DFT results

At the r2SCAN+rVV10 level, Ba3Ti3O8 [Cmcm] shows an energy of formation of -3.3 eV per atom.